{"compound": "initially bare TiN(100), then modified (N replaced by 3 F: 5.6 per nm²)", "system": "recoil ejection of F from the surface, kick along the outward normal to the F atom, which has 3 F-Ti bonds to the surface and lies 2.81 Å below the highest atom, 0.71 nm² cell at 0 K", "method": "r²SCAN", "remark": "not checked against measurements", "ΔE for removal of neutral F to infinity (all atoms frozen) [eV]": 6.70}
{"compound": "amorphous HfO2 with 6.7 OH per nm², then modified (OH replaced by F: 3.3 per nm²)", "system": "recoil ejection of HfF2 from the surface, kick along the outward normal to the group HfF2 as a whole with ligands that it shared with its neighbours, which has 4 Hf-O and 1 F-Hf bonds to the surface and whose Hf lies 1.91 Å below the highest atom, 1.19 nm² cell at 0 K", "method": "PBEsol on r2SCAN geometries", "remark": "not checked against measurements; a learned potential made the glass", "energy to remove a neutral HfF2 fragment to infinity without any relaxation [eV]": 16.49}
{"compound": "2×1 reconstructed Si0.5Ge0.5(100) surface, each dimer atom bearing one H, with O added at a density of 1.6 per square nanometre", "system": "recoil ejection of SiHO from the surface, collective kick of the SiHO unit (shared ligands in) along the surface normal, outward, 2 Si–Ge and 1 O–Si bonds to the surface, Si at −1.36 Å relative to the highest atom, 1.22 nm² cell, 0 K", "method": "PBEsol on r2SCAN geometries", "remark": "not checked against measurements", "energy to remove a neutral SiHO fragment to infinity without any relaxation [eV]": 7.25}
{"compound": "F/H-terminated AlN(10-10) surface, with one F atop every topmost Al and one H atop every topmost N", "system": "recoil ejection of Al from the surface, outward normal impulse on the aluminum atom, bound to the surface via 4 nitrogen neighbors and recessed 2.45 Å from the highest atom, 0.93 nm² simulation cell at 0 K", "method": "PBEsol on r2SCAN geometries", "remark": "not checked against measurements", "ΔE for removal of neutral Al to infinity (all atoms frozen) [eV]": 14.18}